r2SCAN predicts that a (0001)-oriented MoNiP₂ surface (space group P6₃/mmc) has a r²SCAN adsorption energy E_ads of molecularly adsorbed H₂ of -0.86 eV.

r2SCAN gives a (001)-oriented HfZr₄N₄ surface (space group I4/m) a r²SCAN adsorption energy E_ads of molecularly adsorbed H₂ of -0.18 eV.

r2SCAN gives a (011̄2)-oriented Li₃In₂ surface (space group R3̄m) a r²SCAN adsorption energy E_ads of molecularly adsorbed H₂ of -0.08 eV.

r2SCAN gives a (0001)-oriented PbSn(BO₃)₂ surface (space group R3̄) a r²SCAN adsorption energy E_ads of molecularly adsorbed H₂ of -0.07 eV.

r2SCAN gives the (10-14) surface of CaSn(BO3)2 (space group R-3) a r²SCAN adsorption energy E_ads of molecularly adsorbed H₂ of -0.12 eV.

r2SCAN predicts that a (110)-oriented AgCuZnSiTe₄ surface (space group I4̄) has a r²SCAN adsorption energy E_ads of molecularly adsorbed H₂ of -0.17 eV.

r2SCAN gives the (0001) surface of HfMoNi6 (space group P-6m2) a r²SCAN adsorption energy E_ads of molecularly adsorbed H₂ of -0.42 eV.

r2SCAN predicts that the (11-2) surface of Y5Ge2O12 (space group C2/m) has a r²SCAN adsorption energy E_ads of molecularly adsorbed H₂ of -0.12 eV.

r2SCAN predicts that a (112)-oriented SrCdGa₃ surface (space group I4̄m2) has a r²SCAN adsorption energy E_ads of molecularly adsorbed H₂ of -0.10 eV.

r2SCAN predicts that a (112)-oriented CaPtIn₅ surface (space group P4/mmm) has a r²SCAN adsorption energy E_ads of molecularly adsorbed H₂ of -0.11 eV.

r2SCAN predicts that the (010) surface of MgZn2Te3 (space group Cc) has a r²SCAN adsorption energy E_ads of molecularly adsorbed H₂ of -0.10 eV.

r2SCAN gives a (103)-oriented Sc₃SiSe₂ surface (space group Immm) a r²SCAN adsorption energy E_ads of molecularly adsorbed H₂ of -0.24 eV.

r2SCAN gives a (210)-oriented SrMg₉Zn₂ surface (space group I4₁/amd) a r²SCAN adsorption energy E_ads of molecularly adsorbed H₂ of -0.09 eV.

r2SCAN predicts that the (111) surface of Mn2Co21B6 (space group Fm-3m) has a r²SCAN adsorption energy E_ads of molecularly adsorbed H₂ of -0.07 eV.

r2SCAN gives the (201) surface of Zr4BN3 (space group Cmmm) a r²SCAN adsorption energy E_ads of molecularly adsorbed H₂ of -0.19 eV.

r2SCAN gives the (110) surface of In3PTe3 (space group Pmn21) a r²SCAN adsorption energy E_ads of molecularly adsorbed H₂ of -0.05 eV.